{"formula": "potassium scandium bromide KScBr4", "sg": "Cmmm, orthorhombic", "xc": "MACE-MPA-0 (machine-learned potential)", "ΔH_f [eV/atom]": -1.86}
{"formula": "W4TaMo3", "sg": "Pm", "xc": "PET-OMat-S (machine-learned potential)", "ΔH_f [eV/atom]": 0.10}
{"formula": "HfGeSi2N4O2", "sg": "P1, triclinic", "xc": "GGA-PBE", "ΔH_f [eV/atom]": -1.41}
{"formula": "RuNiGeSi", "sg": "P21, monoclinic", "xc": "GGA-PBE", "ΔH_f [eV/atom]": -0.42}
{"formula": "scandium indium aluminum nitride ScInAlN3", "sg": "Cm, monoclinic", "xc": "GGA-PBE", "remark": "doubtful: it includes the strain energy of another functional's geometry", "ΔH_f [eV/atom]": -0.79}
{"formula": "SnSi2GeO8", "sg": "C2", "xc": "PBE+D3", "remark": "doubtful: it includes the strain energy of another functional's geometry", "ΔH_f [eV/atom]": -2.14}
{"formula": "Cd4Se3Te", "sg": "Pmm2, orthorhombic", "xc": "WC", "ΔH_f [eV/atom]": -0.48}
{"formula": "Ge3Si", "sg": "P63mc, hexagonal", "xc": "GGA-PBEsol", "ΔH_f [eV/atom]": 0.02}
{"formula": "Hf3CN2", "sg": "P21/m", "xc": "LDA", "remark": "doubtful: it includes the strain energy of another functional's geometry", "ΔH_f [eV/atom]": -1.84}
{"formula": "H4MgCdO4", "sg": "C2/m, monoclinic", "xc": "LDA", "remark": "doubtful: it includes the strain energy of another functional's geometry", "ΔH_f [eV/atom]": -1.61}
{"formula": "Ta-W compound TaW", "sg": "Cmmm, orthorhombic", "xc": "GGA-PBE", "ΔH_f [eV/atom]": -0.06}
{"formula": "zirconium tantalum carbide ZrTaC2", "sg": "P4/mmm, tetragonal", "xc": "GGA-PBE", "ΔH_f [eV/atom]": -0.80}
{"formula": "strontium ruthenium lead oxide Sr2RuPbO6", "sg": "C2/m, monoclinic", "xc": "LDA", "remark": "doubtful: it includes the strain energy of another functional's geometry", "ΔH_f [eV/atom]": -2.08}
{"formula": "yttrium lutetium aluminum oxide Y3Lu2AlO9", "sg": "P31m, trigonal", "xc": "GGA-PBE", "ΔH_f [eV/atom]": -3.37}
{"formula": "Ga-Al compound GaAl2", "sg": "C2/m, monoclinic", "xc": "GGA-PBEsol", "ΔH_f [eV/atom]": 0.01}
{"formula": "NbSnS2Se2", "sg": "Pm, monoclinic", "case": "two-dimensional structure, 1 ML", "xc": "rev-vdW-DF2", "remark": "doubtful: it includes the strain energy of another functional's geometry", "ΔH_f [eV/atom]": -0.54}
{"formula": "Nb3Mo3Al2C4", "sg": "P-3m1", "xc": "PBE+D2", "remark": "doubtful: it includes the strain energy of another functional's geometry", "ΔH_f [eV/atom]": -0.37}
{"formula": "W2MoS6", "sg": "Cm", "xc": "optB88-vdW", "remark": "doubtful: it includes the strain energy of another functional's geometry", "ΔH_f [eV/atom]": -1.05}
{"formula": "hafnium tantalum selenide HfTaSe4", "sg": "P2/m, monoclinic", "xc": "PBE+D3(BJ)", "ΔH_f [eV/atom]": -1.04}
{"formula": "Ge7Sn2Si", "sg": "Imm2, orthorhombic", "xc": "GGA-PBEsol", "ΔH_f [eV/atom]": 0.04}
{"formula": "scandium titanium iron oxide ScTiFe2O6", "sg": "R3, rhombohedral", "xc": "GGA-PBE", "remark": "not the ground state", "ΔH_f [eV/atom]": -2.27}
{"formula": "ZnCd7S4Se3Te", "sg": "Pm, monoclinic", "xc": "PET-OMAD-S (machine-learned potential)", "ΔH_f [eV/atom]": -0.58}
{"formula": "In2AlN2P", "sg": "Cm, monoclinic", "xc": "r²SCAN", "ΔH_f [eV/atom]": -0.40}
{"formula": "tantalum vanadium nitride Ta5VN6", "sg": "P-6, hexagonal", "xc": "GGA-PBEsol", "ΔH_f [eV/atom]": -1.33}